First-principles data

## gas-phase dissociative ionization e⁻ + BMe2(dmp) → BMe2 + dmp⁺ (rearranged) + 2 e⁻, dmp: 3-dimethylaminopropyl
CCSD(T)//ωB97X-D3(BJ) results
remark: not checked against measurements
thermodynamic energy threshold E$_{thr}$ at 0 K: 9.94 eV

## gas-phase dissociative ionization e⁻ + MgCpCl → MgCl⁺ + Cp + 2 e⁻
PBE0-D3(BJ)//ωB97X-D3(BJ) results
remark: not checked against measurements
thermodynamic energy threshold E$_{thr}$ at 0 K: 11.29 eV

## gas-phase dissociative electron attachment e⁻ + WOCl4(NCMe) → WOCl3(NCMe)⁻ (rearranged) + Cl, NCMe: acetonitrile
ωB97M-V//ωB97X-D3(BJ) results
remark: not checked against measurements
thermodynamic energy threshold E$_{thr}$ at 0 K: -0.15 eV

## gas-phase dissociative electron attachment e⁻ + La(OH)(OiPr)2 → La(OH)(OiPr) + OiPr⁻
ωB97M-V//ωB97X-D3(BJ) results
remark: not checked against measurements
thermodynamic energy threshold E$_{thr}$ at 0 K: 3.05 eV

## gas-phase ion-pair formation e⁻ + Me2S → SMe⁺ (rearranged) + CH3⁻ + e⁻, parent molecule: dimethyl sulfide
PBE0-D3(BJ)//ωB97X-D3(BJ) results
remark: not checked against measurements
thermodynamic energy threshold E$_{thr}$ at 0 K: 11.12 eV

## gas-phase dissociative ionization e⁻ + NbPhF4 → NbPhF3⁺ + F + 2 e⁻
PBE0-D3(BJ)//ωB97X-D3(BJ) results
remark: not checked against measurements
thermodynamic energy threshold E$_{thr}$ at 0 K: 12.26 eV

## gas-phase dissociative ionization e⁻ + W(CO)5(NMe3) → W(CO)4(NMe3)⁺ (rearranged) + CO + 2 e⁻
ωB97M-V//ωB97X-D3(BJ) results
remark: not checked against measurements; far from the other functionals
thermodynamic energy threshold E$_{thr}$ at 0 K: 8.44 eV

## the gas-phase dissociative electron attachment e⁻ + S(NMe2)2 → S(NMe2) + NMe2⁻
r2SCAN-D4//ωB97X-D3(BJ) results
remark: not checked against measurements
thermodynamic energy threshold E$_{thr}$ at 0 K: 1.38 eV